Calculated properties

We ran r2SCAN+rVV10 on monoclinic Y6Sb2AsSe3 (space group C2/m, #12) and found that its interband contribution to ε2 at 3 eV is 7.9 and its interband contribution to ε2 at 5 eV is 8.2. When tetragonal Y5Ga2Al (space group I4/mcm, #140) is calculated with DFT (r2SCAN), the yttrium 4d density of states at the Fermi energy per eV per yttrium atom is 0.82, the gallium 4s density of states at the Fermi energy per eV per gallium atom is 0.023, the gallium 4p density of states at the Fermi energy per eV per gallium atom is 0.27 and the aluminum 3p density of states at the Fermi energy per eV per aluminum atom is 0.17.